An In atom (with a share of the trapped electrons; neighbours O at 2.15, 2.25, 2.31 and 2.47 Å; nearest metal In at 3.02 Å; 2.59 Å from the defect) at interstitial H (charge -1; as a hydroxyl; nearest metals Zn at 2.3 Å, In at 2.5 Å, In at 2.6 Å, In at 2.7 Å and In at 2.9 Å) in amorphous phase of InGaZnO₄ (270 K/ps quench) was studied in LAK ΔSCF on r2SCAN geometries (remark: not checked against measurements; a learned potential made the glass; metals trap two of the electrons, and in HSE06 such forms are almost never as stable as charge +1; without the cell's charged background, about 0.2 eV higher per unit of positive charge), where its In 3d core-level binding energy shift relative to the In average in the defect-free film equals -0.13 eV.